Q: What does r²SCAN on r²SCAN+rVV10 geometries give for a free-standing (010) slab of polar orthorhombic (Pca21) ZrO2 with 6 cation layers (polar axis along c, 2×1 cell, no passivation, 1 Zr replaced by Al with 1 interstitial H per 54 Å² cell, dopants in the first cation layer) (remark: the same calculation in r2SCAN+rVV10 missed its lab check)?
A: The segregation energy relative to the film center (negative = favorable) is -1.219 eV per Al.

Q: What does r²SCAN+rVV10 give for the reaction B(C2H5)3(g) → B(C2H5)2* + C2H5* (dissociative adsorption; B(C2H5)2 goes to the N atom and C2H5 to the Al atom) at two bonded surface atoms (bare Al and bare N) on pristine AlN(10-10) (calculated in a cell of 1.23 square nanometers) (remark: this method missed its lab check on barriers)?
A: The E(TS) − E(adsorbed reactants) is 0.00 eV, the relative energy of the TS (separated reactants = 0) is -2.09 eV and the reverse barrier is 0.38 eV.

Q: What does RPBE//rev-vdW-DF2 give for the reaction Rh(EtCp)(cod)* → Rh(EtCp)* + cod* on Rh(111) precovered with 1.3 (EtCp) per nm² (1.57 nm² cell, cod: 1,5-cyclooctadiene) (remark: DFT didn't follow the whole path; the clean surface's value is doubtful)?
A: The change in apparent activation energy relative to the clean surface, both measured from the gas phase is 0.34 eV.

Task: estimate the rev-vdW-DF2 with spin-orbit coupling result for a bilayer of GaSe-type Ga2SSe (Se-Ga-Ga-S from the bottom) on GaSe-type Ga2SSe (S-Ga-Ga-Se from the bottom) in AbbA BccB stacking (sites lettered from the bottom, anions in capitals) (remark: not checked against measurements).
Answer: electrostatic potential offset Δφ of the upper layer relative to the lower (averaged over atomic positions) -24.3 mV

Q: What does r2SCAN meta-GGA give for interstitial hydrogen close to the interface between Al2SiO5 and GaN(0001) (a-Al2SiO5 on N-face GaN(000-1), interface 2, 3.3 Å into the a-Al2SiO5, 1 O neighbours for q = +1, 2 Al for q = -1) (remark: one site in one model; one charge is only metastable; the same calculation in HSE06 missed its lab check)?
A: The +1/0 trap level above the GaN valence band edge is 4.26 eV.

Task: estimate the r²SCAN-D4//ωB97X-D3(BJ) result for the reaction of Rh(CH2CHCH2)(CO)2 with PH3 to form Rh(PH2)(CO)2 and CH3CHCH2 in the gas phase (remark: the same calculation in ωB97M-V missed its lab check on activation energies).
Answer: singlet TS enthalpy at 298 K with respect to the isolated reactants (step 2 of 2) 70.1 kJ/mol

Task: estimate the rev-vdW-DF2 result for the band of the rock of SiH2 bonded to Ge and Si (mixed with the motion of the slab's own bonds; one mode per cell) at the reacting site before the step SiH2* → SiH* + H* (bridging neighbouring atoms of two dimers in one row (Si and Ge)) on otherwise clean Si(001)-(2×1) surface (cell covering 2.4 square nanometres) (remark: not checked against measurements).
Answer: out-of-plane IR intensity per cell 0.5 km/mol

Q: What does GGA-PBEsol give for the band of the O-H stretch of OH bonded to Hf and Si (one mode per cell) at the reacting site after the step O-HfBr3* + H2O → O-HfBr2(OH)* + HBr (earlier: HfBr4 binds at O-H and loses Br as HBr) on low-cristobalite SiO2(101) (single-silanol coverage: 4.9 nm⁻²) (cell covering 1.6 square nanometres) (remark: not checked against measurements; the product may have lower forms)?
A: The out-of-plane IR intensity per cell is 24 km/mol.

Task: estimate the result of a collision-limit estimate on ωB97M-V//PBE0-D3(BJ) for the gas-phase reaction Hf(SiH3)4 → Hf(SiH3)3 + SiH3 (remark: not checked against measurements).
Answer: upper-bound log10 k(p→∞) at 400 °C, with k in s⁻¹ -1.0

Task: estimate the r2SCAN meta-GGA result for PtAl2 (space group Fm-3m) (fluorite-type structure, under a constant hydrostatic pressure of 4 GPa, in tension along [111], other stresses relaxed, stress and strain counted from the hydrostatic state) (remark: past the first instability in r2SCAN).
Answer: lowest vibrational frequency of a small supercell strained 15% in tension (rigid translations removed, imaginary shown as negative) -0.83 THz, lowest vibrational frequency of a small supercell strained 17.5% in tension (rigid translations removed, imaginary shown as negative) -1.17 THz, lowest vibrational frequency of a small supercell strained 20% in tension (rigid translations removed, imaginary shown as negative) -2.08 THz and lowest vibrational frequency of a small supercell strained 30% in tension (rigid translations removed, imaginary shown as negative) -3.65 THz

Q: What does r²SCAN+rVV10 give for a single Mo adatom on the Al(111) surface alloy with 25 at.% Zr in the outermost layer (remark: the adatom is metastable, as it's lower once it enters or rearranges the surface; functionals disagree on its spin; the added element's arrangement is assumed)?
A: The energy change upon incorporation by exchange with a surface atom is -2.229 eV.

Q: What does r²SCAN with semicore states give for an O atom (bonded to 3 Ga at 1.91 to 1.96 Å) in amorphous In-Ga-Zn-O (In:Ga:Zn = 2:3:1) (undefected host, quenched structure no. 4) (remark: such values missed their lab check; a learned potential made the glass; the sign means little, as η is near 1)?
A: The oxygen-17 quadrupolar coupling C_Q is 4.18 MHz.